First-principles data

Within r2SCAN+rVV10, the (10-10) hexagonal Pt6FeV2 surface (space group P-62m) (6.4 Å film) (remark: not the ground state) is found to have a work function of 5.1 eV.
rhombohedral Al17ZrB36 (space group R-3m) was studied in MS2, where its D(E) averaged from about 0.4 eV below to about 0.4 eV above EF equals 0.107 states/eV per atom.
Within MACE-MPA-0 (machine-learned potential), orthorhombic distrontium silicate (space group Fddd) is found to have a bulk modulus K of 84 GPa.
orthorhombic Y3Si (space group Pnma) was studied in r2SCAN+SOC, where its computed band gap equals 0.0 eV.
Within r2SCAN+SOC, a neutral Al vacancy (site 2 of 3) in Ba2MgGa3Al4 (space group P-4m2) (30-atom cell) is found to have a D(E) averaged from about 0.4 eV below to about 0.4 eV above EF of 0.284 states/eV per atom.
Va_F⁰ in cubic ZrFeF6 (32-atom cell) was studied in HSE06 hybrid DFT, where its total magnetic moment per cell equals 15 μ_B and its maximum site-projected spin moment equals 3.753 μ_B.
Within r2SCAN meta-GGA, As substituting for S (site 3 of 3) in Cd6S5Se (space group Pmmm) (1 in 20) is found to have a unit-cell parameter a of 3.885 angstrom, a lattice constant b of 5.505 angstrom, a cell parameter along the c axis of 11.69 angstrom, a doped-site bond distance d_avg, averaged over the 6 nearest neighbours of 2.776 angstrom and an atomic volume change ΔΩ/Ω0 of 0.520 %.
The (010) surface of HgZn4S3Te2 (space group Cm) (4.1 Å film) was studied in r2SCAN meta-GGA, where its conduction band minimum below the vacuum level equals 3.3 eV.
Within r2SCAN meta-GGA, Zn_Ir⁰ (next to 12 Ir) in cubic ZnIr7 (space group Fm-3m) (32-atom cell) is found to have an average nearest-neighbor outward relaxation at the defect site of 0.024 angstrom and a largest displacement of a host atom of 0.024 angstrom.
Within r2SCAN meta-GGA, tetragonal Cu4As (space group I4/m) is found to have a D(E) averaged from about 0.2 eV below to about 0.2 eV above EF of 0.286 states/eV per atom.
rhombohedral Al2In4P3SbAs2 (space group R3) was studied in r2SCAN meta-GGA, where its enthalpy of formation equals -0.4 eV/atom.
Within optPBE-vdW, Li substituting for Mg (next to 2 Ca and 10 Mg) in CaMg14Hf (space group P-6m2) (1 in 28) is found to have a D(E) averaged from about 0.4 eV below to about 0.4 eV above EF of 0.561 states/eV per atom.
Within DFT (PBEsol), Au_Cu in monoclinic Zn7Cu2La3 (space group C2/m) (1 in 6) is found to have a D(E) averaged from about 0.4 eV below to about 0.4 eV above EF of 0.614 states/eV per atom.
hexagonal Ti2PBi (space group P63/mmc) was studied in r2SCAN meta-GGA, where its unit-cell parameter a equals 3.677 angstrom and its cell parameter along the c axis equals 12.85 angstrom.
Within optB88-vdW, the (10-10) rhombohedral ordered W0.625Mo0.375 surface (space group R32) (8.2 Å film) is found to have a work function of 4.1 eV.
the (0 0 1) cubic TcCaF6 surface (space group Fm-3m) (8.3 Å film) was studied in SevenNet-l3i5 (machine-learned potential), where its surface formation energy equals 0.3 J m⁻².